trigonal GeBi4Te7 [P-3m1] by rVV10 (remark: without LO-TO splitting) -> maximum zone-center phonon frequency (no LO-TO splitting) 138 cm^-1
trigonal sulphur (S) [P3_221], +1.5% uniaxial strain along [0001] by PET-OMat-S+D3(BJ) (machine-learned potential) (remark: without LO-TO splitting) -> maximum zone-center phonon frequency (no LO-TO splitting) 487 cm^-1; vs observed: unstrained S (orthorhombic (rhombic), Fddd): highest zone-centre phonon 473 cm⁻¹ (polycrystal, 300 K, Raman-active Ag internal mode, Raman scattering)